First-principles data

With r2SCAN, of the electrons alone, we obtain for rhombohedral HgBa2O3 [R-3m, rhombohedral] an optical birefringence of 0.186 and an index of refraction (n) of 1.929.
Calculations on triclinic Ga2SrAsH2 [P1, triclinic] with G0W0@r2SCAN (with r2SCAN's spin-orbit coupling added) yield a computed min. direct gap (G0W0, incl. SOC) of 1.39 eV and a computed difference between the direct and fundamental band gaps (G0W0+SOC) of 0.00 eV.
Calculations on alpha-TiO with DFT-r2SCAN yield a ΔHf of -2.75 eV atom⁻¹. In experiments on it, the formation enthalpy is -542.66 kJ/mol (alpha).
Calculations on monoclinic LiCl3·2H2O [P2/m, monoclinic] with derived from perturbation theory for the dielectric response (r2SCAN) yield a birefringence in the layer plane of 0.391.